Task: estimate the DFT (r2SCAN) result for tetragonal Cu1 La1 Ni1 Si2 (P4/nmm, #129).
Answer: bulk modulus 123 GPa

Q: What does r2SCAN+U give for triclinic Cd1 F6 V1 (P1̄, #2)?
A: The bulk modulus is 20 GPa.